Simulation summary

GW (G0W0 from r2SCAN) gives a ullmannite-type IrSbSe(001) slab (P2_13, cubic) (6.2-Å-thick slab) a computed band-gap energy of 0.97 eV.

AM05 predicts that a (100) film of BaCdBiF (about 9 Å thick (on the ordered crystal's own axes), with Sb for the outermost Bi) has a computed band-gap energy of 0.86 eV.

HSE06 gives an orthorhombic EuIrSn2(010) slab (Cmcm, orthorhombic) (5.5-Å-thick slab) a computed band-gap energy of 0.00 eV.

HSE06 predicts that an orthorhombic Cd2MgTe3(110) slab (Cmc2_1, orthorhombic) (4.5-Å-thick slab) has a computed band-gap energy of 3.28 eV.

PBEsol+SOC gives the (11-20) surface of Ir3Co (P-6m2) (4.0 Å film) (remark: doubtful) a computed band-gap energy of 0.00 eV.

HSE06 gives monoclinic BiLaO2Se (P2_1/m, monoclinic) a computed band-gap energy of 3.14 eV.

HISS gives a tetragonal MnNb4Ta3(110) slab (P4/mmm, tetragonal) (4.5-Å-thick slab) a computed band-gap energy of 0.00 eV.

PBEsol+DMFT predicts that an orthorhombic sodium nickel oxide(010) slab (Pmmn, orthorhombic) (11.3-Å-thick slab) has a computed band-gap energy of 0.00 eV.

r2SCAN+SOC gives a tetragonal SeSiY2(101) slab (I4_1/amd, tetragonal) (10.3-Å-thick slab) a computed band-gap energy of 0.00 eV.

HISS+SOC predicts that orthorhombic NbSiTa (Fmmm, orthorhombic) has a computed band-gap energy of 0.00 eV.

LDA predicts that SrAg5Se4 (Immm) has a computed band-gap energy of 0.00 eV.

r2SCAN+SOC gives a monoclinic CTaZr(110) slab (C2/m, monoclinic) (9.1-Å-thick slab) a computed band-gap energy of 0.00 eV.

r²SCAN predicts that orthorhombic BiIn4P3 (Imma, orthorhombic) (remark: doubtful: the gap is so narrow that the bands may be crossed or inverted) has a computed band-gap energy of 0.14 eV.

PBEsol gives a tetragonal As2Fe4Sc(100) slab (P4_2/mnm, tetragonal) (3.5-Å-thick slab) a computed band-gap energy of 0.00 eV.

LDA gives orthorhombic Bi3Ga2Mg3 (Fmmm, orthorhombic) a computed band-gap energy of 0.00 eV.

HSE06 gives a (001) thin film of CuSn2Sr (ca. 9 Å thick) a computed band-gap energy of 0.00 eV.

HSE12s gives monoclinic AlRbS2 (C2/c, monoclinic) a computed band-gap energy of 4.39 eV.

HSE06 predicts that Sc2InN3 (Cmcm) has a computed band-gap energy of 1.75 eV.

HSE06 gives a zeta-Fe2N-type CV2(001) slab (10.0-Å-thick slab) a computed band-gap energy of 0.00 eV. In experiments on bulk VC0.5 (alloy, orthorhombic, Pbcn), the band gap is 0 eV (a metal, no gap).

PBEsol predicts that a (100) thin film of LaMgY (thickness ~8 Å, Cd replacing the outermost Mg atoms) has a computed band-gap energy of 0.00 eV.

HSE06 gives VMoSi4 (Cmme) a computed band-gap energy of 0.00 eV.

PBEsol gives a hexagonal AlCOY(11-20) slab (P6_3mc, hexagonal) (5.1-Å-thick slab) a computed band-gap energy of 0.63 eV.

HISS gives an ultrathin sheet of triclinic ordered ReS0.5Se1.5 (P-1, triclinic) (1-layer slab) a computed band-gap energy of 2.11 eV.

HISS predicts that monoclinic ordered AlP0.6As0.4 (Cm, monoclinic) has a computed band-gap energy of 2.45 eV.

HSE06 gives a B2 CoSc(110) slab (13.0-Å-thick slab) a computed band-gap energy of 0.00 eV. Experimentally, bulk CoSc (CsCl type, Pm-3m) has a band gap of 0 eV (a metal, no gap).

DD-r2SCANH gives orthorhombic AcI2O4Sr2Y (Amm2, orthorhombic) a computed band-gap energy of 5.08 eV.

HSE06 predicts that orthorhombic Al3F18Gd2La (Immm, orthorhombic) has a computed band-gap energy of 9.34 eV.

HSEsol predicts that tetragonal Ag5InSr (I-4m2, tetragonal) has a computed band-gap energy of 0.00 eV.

WC gives the (110) surface of AuCu (Pm-3m) (8.6 Å film) a computed band-gap energy of 0.00 eV.

HSE06 gives a triclinic ClLuMoO4(010) slab (P-1, triclinic) (11.9-Å-thick slab) a computed band-gap energy of 4.16 eV.

BLYP predicts that tetragonal Al3CoPt2 (P4/mmm, tetragonal) has a computed band-gap energy of 0.00 eV.

HSE12s gives a rhombohedral ordered In0.6Al0.4P0.2Sb0.8(11-20) slab (R3m, rhombohedral) (6.6-Å-thick slab) a computed band-gap energy of 0.77 eV.